Simulation summary

| Compound | Space group | Theory | Magnetic moment [Bohr magnetons per atom] |
|---|---|---|---|
| SnOHBr | P-42_1c, #114 | r²SCAN+rVV10 | 0.0 |